DFT results

PBEsol run on Ti3RhZn2 (space group P4mm, no. 99) finished: lowest Γ-point phonon frequency excluding acoustic modes (imaginary reported as negative) = 125.2 cm^-1, ab-plane electron-phonon resistivity at 300 K = 59.33 μΩ cm, c-axis ρe-ph at 300 K = 281.3 μΩ cm, EPC constant λ = 0.509, electron mean free path at 300 K = 2.434 nm
PBEsol run on RbKAg2Se2 (space group P4mm, no. 99) finished: lowest Γ-point phonon frequency excluding acoustic modes (imaginary reported as negative) = 36.48 cm^-1
r2SCAN run on Cs2RbKF4 (space group P2/m, no. 10), on the lattice of Cs2RbTlF4 finished: lowest Γ-point phonon frequency excluding acoustic modes (imaginary reported as negative) = 44.20 cm^-1
PBEsol run on Ag2CdGeSe3Te (space group Cm, no. 8), +1.6% biaxial strain in the (010) plane finished: lowest Γ-point phonon frequency excluding acoustic modes (imaginary reported as negative) = 29.51 cm^-1
r2SCAN run on Al3PSb2 (space group P3m1, no. 156), -0.8% uniaxial strain along [0001] finished: lowest Γ-point phonon frequency excluding acoustic modes (imaginary reported as negative) = 38.75 cm^-1, orientation-averaged phonon thermal conductivity at 300 K = 24.69 W m⁻¹ K⁻¹, lattice thermal conductivity perpendicular to the c axis at 300 K = 28.27 W m⁻¹ K⁻¹, Tr(κL)/3 at 300 K with zero isotopic mass variance = 25.15 W m⁻¹ K⁻¹
r2SCAN run on Cd2Cu2SiGe (space group P-6m2) (remark: doubtful: it relaxed to a cell whose proportions differ from the given one's by over 8%) finished: lowest Γ-point phonon frequency excluding acoustic modes (imaginary reported as negative) = -37.11 cm^-1
WC run on MgHgZn2Se4 (space group P-4m2, no. 115), -4.5% biaxial strain in the (001) plane, other dimensions held finished: lowest Γ-point phonon frequency excluding acoustic modes (imaginary reported as negative) = -31.45 cm^-1
PBEsol run on CaLaPdGa (space group F-43m, no. 216) finished: lowest Γ-point phonon frequency excluding acoustic modes (imaginary reported as negative) = 53.92 cm^-1
PBEsol run on LiTaIrAl (space group F-43m) finished: lowest Γ-point phonon frequency excluding acoustic modes (imaginary reported as negative) = 172.5 cm^-1, relative permittivity εr (electronic contribution, averaged over directions) = 20.84, orientationally averaged refractive index in the long-wavelength limit = 4.565, double refraction (ne − no) = 0.000
r2SCAN run on Au2Te2S (space group C2/m) finished: lowest Γ-point phonon frequency excluding acoustic modes (imaginary reported as negative) = 11.71 cm^-1
PBEsol run on L12 CrPt3 (space group Pm-3m, no. 221), -0.75% biaxial strain in the (001) plane finished: lowest Γ-point phonon frequency excluding acoustic modes (imaginary reported as negative) = 122.5 cm^-1
Stillinger-Weber (force field) run on Hg4Zn2S3Se3 (space group P3m1, no. 156), -0.75% biaxial strain in the (0001) plane finished: lowest Γ-point phonon frequency excluding acoustic modes (imaginary reported as negative) = 26.98 cm^-1
MACE-MPA-0 (machine-learned potential) run on Ge7Si3 (space group R3m, no. 160), +2.4% biaxial strain in the (11-20) plane, other dimensions held finished: lowest Γ-point phonon frequency excluding acoustic modes (imaginary reported as negative) = 50.77 cm^-1
SevenNet-l3i5 (machine-learned potential) run on orthorhombic platinum monosilicide (space group Pnma, no. 62) finished: lowest Γ-point phonon frequency excluding acoustic modes (imaginary reported as negative) = -42.74 cm^-1
r2SCAN run on SrTiPt2In (space group I-4m2), on the lattice of SrTiPt2Al finished: lowest Γ-point phonon frequency excluding acoustic modes (imaginary reported as negative) = 80.61 cm^-1
SevenNet-0 (machine-learned potential) run on Pb6CdSe7 (space group I4/mmm, no. 139) finished: lowest Γ-point phonon frequency excluding acoustic modes (imaginary reported as negative) = -44.87 cm^-1
PBEsol run on Lu2BiSbO6 (space group R3), +0.5% biaxial strain in the (0001) plane finished: lowest Γ-point phonon frequency excluding acoustic modes (imaginary reported as negative) = 68.94 cm^-1, relative permittivity εr (electronic contribution, averaged over directions) = 5.018, orientationally averaged refractive index in the long-wavelength limit = 2.240, double refraction (ne − no) = -0.057
PET-MAD-S 1.6 (machine-learned potential) run on Mg3HgZn4S8 (space group P3m1, no. 156) finished: lowest Γ-point phonon frequency excluding acoustic modes (imaginary reported as negative) = 22.42 cm^-1, orientation-averaged phonon thermal conductivity at 300 K = 4.781 W m⁻¹ K⁻¹, lattice thermal conductivity perpendicular to the c axis at 300 K = 6.454 W m⁻¹ K⁻¹, lattice contribution to the c-axis thermal conductivity at 300 K = 1.437 W m⁻¹ K⁻¹, Tr(κL)/3 at 300 K with zero isotopic mass variance = 4.995 W m⁻¹ K⁻¹
r2SCAN run on SrLaAsS (space group R3m, no. 160) finished: lowest Γ-point phonon frequency excluding acoustic modes (imaginary reported as negative) = 95.20 cm^-1, relative permittivity εr (electronic contribution, averaged over directions) = 7.525, orientationally averaged refractive index in the long-wavelength limit = 2.743
PBEsol run on CaAu2AgZn2 (space group P-3m1, no. 164) finished: lowest Γ-point phonon frequency excluding acoustic modes (imaginary reported as negative) = 59.99 cm^-1
rVV10 run on PdTeO3 (space group P21/m) finished: lowest Γ-point phonon frequency excluding acoustic modes (imaginary reported as negative) = 85.50 cm^-1
rVV10+SOC run on RaMgPH (space group P3m1, no. 156), +0.5% biaxial strain in the (0001) plane finished: lowest Γ-point phonon frequency excluding acoustic modes (imaginary reported as negative) = 118.0 cm^-1
optPBE-vdW run on RuPtO4 (space group Cmmm), at 4 GPa finished: lowest Γ-point phonon frequency excluding acoustic modes (imaginary reported as negative) = -59.66 cm^-1
HSE06 run on Cd2Zn3S2Te3 (space group R3m, no. 160) finished: lowest Γ-point phonon frequency excluding acoustic modes (imaginary reported as negative) = 26.63 cm^-1